Simulation summary

C8H12Cl2N2O2 (P-1) by r²SCAN+rVV10 shifted to the HSE06 gap → refractive index at 589 nm for light polarized at 30° to b 1.60, index of refraction at 589 nm for light polarized 25° from the c-axis 1.71, refractive index at 589 nm for light polarized at 30° to a 1.74